According to rMS-RPBEl, a neutral boron vacancy (Vac$_\text{B}$) (site 2 of 2) in VCrB$_{2}$ (No. 38) (28 atoms per supercell, pure elements as reference) (remark: doubtful: it includes the strain energy of another functional's geometry) has an E$_{f}$ of 2.05 eV.